Computed values

According to r²SCAN, Mn at the (21-31) twin boundary in hcp Ru (solute on the Ru site 1.3 Å away from the interface plane, boundary area of 0.93 nm² per solute atom) (remark: this method missed its lab check) has an E_seg relative to a substitutional site in bulk Ru (negative if bound) of -0.31 eV.